{"compound": "YLuO3", "space_group": "R-3", "method": "HSE", "calculated smallest direct gap [eV]": 6.066}
{"compound": "BaPt2Al2", "space_group": "I4/mmm", "method": "r2SCAN-L", "calculated band gap [eV]": 0.00}